Calculated properties

compound & case & theory & remark & result \\
\hline
α-cristobalite SiO$_2$(101) surface with a single-silanol density of 4.9 nm⁻² & reaction O-SbCl2* + H2S → O-SbCl(SH)* + HCl (co-reactant's ligand exchange; following O-H* + SbCl3 → O-SbCl2* + HCl; the grafted Sb is bonded to one O of the surface), surface cell area 1.63 nm² & r²SCAN+rVV10 & - & H-Cl distance at the transition state (a bond that the reaction forms) 1.77 Å; Sb-S distance at the transition state (a bond that the reaction forms) 2.62 Å; S-H distance at the transition state (a bond that the reaction breaks) 1.48 Å; Sb-Cl distance at the transition state (a bond that the reaction breaks) 3.13 Å; lower bound on the transition state's imaginary frequency 68 cm-1 \\
hydroxylated monoclinic HfO2(-111), with 2.3 terminal OH and 2.3 bridging OH per nm² & reaction O-H* + VOCl3 → O-VOCl2* + HCl (first ligand exchange), 1.31 nm² cell & r²SCAN+rVV10 & the saddle covers only part of the step; the saddle may be that of another motion & H-Cl distance at the transition state (a bond that the reaction forms) 3.27 Å; V-O distance at the transition state (a bond that the reaction forms) 1.98 Å; O-H distance at the transition state (a bond that the reaction breaks) 0.97 Å; V-Cl distance at the transition state (a bond that the reaction breaks) 2.23 Å; lower bound on the transition state's imaginary frequency 24 cm-1 \\